## NaTl in Fd-3m
optB86b-vdW results
density of states within about 0.2 eV of the Fermi level: 0.360 states/eV per atom
mean Fermi velocity: 6.825 10⁵ m/s

## Zn in R-3m
DFT-PBE results
density of states within about 0.2 eV of the Fermi level: 0.285 states/eV per atom

## TiSnS2Se2 in C2/m, +3% uniaxial strain along [010]
DFT (LDA) results
density of states within about 0.2 eV of the Fermi level: 0.298 states/eV per atom

## AuCuSb in P4/nmm
DFT (LDA) results
density of states within about 0.2 eV of the Fermi level: 0.328 states/eV per atom

## hexagonal ReB2 in P6_3/mmc, +2% uniaxial strain along [1-100]
DFT-PBEsol results
density of states within about 0.2 eV of the Fermi level: 0.211 states/eV per atom
energy relative to the unstrained cell: 6.591 meV/atom
uniaxial stress, positive in tension: 11.53 GPa

## MoReS2Se2, ultrathin sheet
MS2 results
density of states within about 0.2 eV of the Fermi level: 0.500 states/eV per atom

## RuFeCTe, ultrathin sheet
DFT-PBEsol results
density of states within about 0.2 eV of the Fermi level: 0.798 states/eV per atom
spin polarisation near the Fermi level: -24.39 %
largest spin moment on one atom: 1.216 μB

## MoTe2, ultrathin sheet
LDA (VWN) results
density of states within about 0.2 eV of the Fermi level: 0.240 states/eV per atom

## FeCoNi in P2/m
DFT-PBE results
density of states within about 0.2 eV of the Fermi level: 0.824 states/eV per atom
spin polarisation near the Fermi level: -62.58 %
largest spin moment on one atom: 2.649 μB

## SnCdO2 in P4/nmm, on the lattice of SnGeO2
DFT (LDA) results
remark: doubtful
density of states within about 0.2 eV of the Fermi level: 0.130 states/eV per atom

## VHf2Se6 in P-3m1
rev-vdW-DF2 results
density of states within about 0.2 eV of the Fermi level: 0.299 states/eV per atom
spin polarisation near the Fermi level: 66.29 %
largest spin moment on one atom: 1.274 μB

## Nb3AlN4 in Pm-3m
DFT-r2SCAN results
density of states within about 0.2 eV of the Fermi level: 0.529 states/eV per atom

## BaPtGe in P-6m2
TPSS results
density of states within about 0.2 eV of the Fermi level: 0.862 states/eV per atom

## GaAlNAs in P3m1, on the lattice of GaAlNP
DFT-PBE results
density of states within about 0.2 eV of the Fermi level: 0.131 states/eV per atom

## B1 HgTe
PW91 results
density of states within about 0.2 eV of the Fermi level: 0.571 states/eV per atom
mean Fermi velocity: 8.474 10⁵ m/s

## RhCo in R-3m
DFT-PBE results
density of states within about 0.2 eV of the Fermi level: 1.487 states/eV per atom
mean Fermi velocity: 3.608 10⁵ m/s
spin polarisation near the Fermi level: -21.33 %
largest spin moment on one atom: 1.814 μB